Simulation summary

Task: estimate the r²SCAN+rVV10 result for RuS2(100) on a NaLuS2(10-14) substrate.
Answer: work of separation W_sep 1.13 J m-2, smallest cross-interface atomic separation 2.62 Å and dipole-induced potential shift at the interface 0.95 eV

Task: estimate the r²SCAN+rVV10 result for V2C(111) on a ThTe(100) substrate.
Answer: work of separation W_sep 4.00 J m-2, smallest cross-interface atomic separation 2.43 Å and work function of V2C minus that of ThTe 0.04 eV

Task: estimate the r²SCAN+rVV10 result for Pm-3m ScAl3(100) on Im-3m Ra(100).
Answer: work of separation W_sep 1.02 J m-2, smallest cross-interface atomic separation 3.24 Å and work function of ScAl3 minus that of Ra 2.14 eV

Task: estimate the r²SCAN+rVV10 result for I-4 Ti3Ge(110) on F-43m SiC(110) (remark: this method failed a lab check: work of separation).
Answer: work of separation W_sep 3.49 J m-2